HSE06 predicts that Cs2Li2SSe (P21/m) has an E_form of -1.28 eV atom⁻¹. r²SCAN gives InLiS3Zn (R3m) an E_form of -1.04 eV atom⁻¹. r²SCAN+rVV10 predicts that Hf4Nb8Sb8Si12Te4Tl (Cm) has an E_form of -0.57 eV atom⁻¹. r²SCAN predicts that Sc3SbS3 (I4132) has an E_form of -1.82 eV atom⁻¹. r²SCAN gives Ca2Sn3O8 (C2/m) an E_form of -2.34 eV atom⁻¹. r²SCAN predicts that Li2ScSiN3 (C2/m) (no spin) has an E_form of -1.23 eV atom⁻¹. vdW-DF-cx predicts that B36N36Ni (C2/m) has an E_form of -1.27 eV atom⁻¹. r²SCAN+rVV10 predicts that InSb3O6(PO4)2 (R-3m) has an E_form of -1.91 eV atom⁻¹. r²SCAN predicts that Hf7Pd35Te12 (C2/m) has an E_form of -0.61 eV atom⁻¹. r²SCAN predicts that AsHf4N4Te (P-3m1) has an E_form of -1.59 eV atom⁻¹. r²SCANh gives La8MoNb7O48RhTi7 (P1) an E_form of -3.27 eV atom⁻¹. r²SCAN predicts that Mn3NZn antiperovskite has an E_form of -0.38 eV atom⁻¹.